Simulation summary

| crystal | case | theory | highest occupied orbital eigenvalue ε_H at 1.5 Å [eV] | highest occupied orbital eigenvalue ε_H at 1.6 Å [eV] | highest occupied orbital eigenvalue ε_H at 1.8 Å [eV] | highest occupied orbital eigenvalue ε_H at 2 Å [eV] | highest occupied orbital eigenvalue ε_H at 2.2 Å [eV] | highest occupied orbital eigenvalue ε_H at 2.4 Å [eV] |
|---|---|---|---|---|---|---|---|---|
| Lu–Lu pair (neutral atoms, isolated) | lowest electronic state found | scalar-relativistic r2SCAN | -2.84 | -2.61 | -2.95 | -2.31 | -3.36 | -3.36 |